First-principles data

Q: What does DFT-HSE06 give for Na$_{6}$Fe$_{2}$(CO$_{3}$)$_{4}$(SO$_{4}$) (Fddd)?
A: The largest absolute integrated magnetization in any Fe atomic sphere is 3.49 μ_B.